Calculations on CaSrNF in R3m with DFT-PBEsol yield an electron effective mass m* of 0.35 mₑ. With PBEsol+U, we obtain for ordered Mg0.6Zn0.4Se in R-3m an electron effective mass m* of 0.23 mₑ.